HSE run on ZnGeO3 (Amm2) finished: volume = 14.4 Å³/atom
MACE-MPA-0 (machine-learned potential) run on NbTiGe (I4/mmm, No. 139) finished: bulk modulus = 168 GPa
LDA run on ordered GaP0.2Sb0.8 (R3m, No. 160), on the lattice of In5PSb4 finished: density of states within about 0.2 eV of the Fermi level = 0.095 states/eV per atom
HSE run on PbCdSe2 (R3m, No. 160) finished: calculated smallest direct gap = 1.992 eV